LAK with a full core hole on r2SCAN geometries gives an O atom (neighbours Zn at 1.89 Å (which has 4 O), Zn at 2.03 Å (4 O), Zn at 2.04 Å (3 O), In at 2.45 Å (6 O); 2.59 Å from the defect) at an O vacancy (charge 0; the missing O was bonded to 1 In and 3 Zn; nearest metals Zn at 1.6 Å, Zn at 1.8 Å, In at 1.9 Å, Zn at 2.5 Å and Ga at 3.3 Å) in InGaZnO4 in the amorphous state (1 eV broadening applied, energy calibrant: measured ZnO peak) (remark: such values missed their lab check; a learned potential made the glass) an O K-edge onset energy (σ = 0.25 Mb) of 531.29 eV, a center of gravity of the O K-edge absorption from 528 to 548 eV of 538.32 eV, a photon energy of the 1st of 2 absorption maxima at the oxygen K edge of 533.0 eV and a hν at the 2nd of 2 O K-edge absorption maxima of 537.1 eV.